Calculated properties

Formula; Symmetry; Method; Remark; Mixing energy relative to Fe2PtNi9 and Co2PtNi9 in the P-3m1 structure [meV per atom]
FeCoPtNi9; P3m1; PW91; doubtful: it includes the strain energy of another functional's geometry; -0.270